Calculated properties

When La2MgPdO6 (lanthanum magnesium palladium oxide) [P21/c] is calculated with HSE, the net magnetic moment μ is 0.00 μB/atom.

We ran r²SCAN on NaCl-type CeN (remark: the magnetic order is undecided) and found that its net magnetic moment μ is 0.34 μB/atom.

When DyFe4Al8 [I4/mmm] is calculated with r²SCAN (remark: 4f moments left out), the net magnetic moment μ is 0.54 μB/atom.

When CdAl4P4Se [R3m] is calculated with r2SCAN+rVV10, the net magnetic moment μ is 0.00 μB/atom.

We ran r2SCAN+U on In3CrF6 (indium chromium fluoride) [R-3] (remark: the magnetic order is undecided) and found that its net magnetic moment μ is 0.30 μB/atom.

When Li2CdSiO4 [Pnma] is calculated with r²SCAN, the net magnetic moment μ is 0.00 μB/atom.

When NiZnGa [Pnma] is calculated with r²SCAN, the net magnetic moment μ is 0.00 μB/atom.

When La5Ge2C2 [Pbam] is calculated with r2SCAN+rVV10, the net magnetic moment μ is 0.00 μB/atom.

We ran r²SCAN on HfAl [Pnma] and found that its net magnetic moment μ is 0.00 μB/atom.

When Cu2GeTe2Se [Imm2] is calculated with r2SCAN+rVV10, the net magnetic moment μ is 0.00 μB/atom.

When Ba4GeAs4 [P-43n] is calculated with r²SCAN, the net magnetic moment μ is 0.00 μB/atom.

We ran r²SCAN on the In-Sn compound In3Sn [C2/m] and found that its net magnetic moment μ is 0.00 μB/atom.

We ran r2SCAN+U on Ni16ZrSi15O48 [P1] and found that its net magnetic moment μ is 0.00 μB/atom.

We ran r2SCAN+rVV10 on ordered CdGeSb0.5As1.5 [C2] and found that its net magnetic moment μ is 0.00 μB/atom.

When InAlSe3 (indium aluminum selenide) [P61] is calculated with r2SCAN+rVV10, the net magnetic moment μ is 0.00 μB/atom.

We ran r2SCAN+U on NaV3O8 (sodium vanadium oxide) [P21/m] and found that its net magnetic moment μ is 0.00 μB/atom.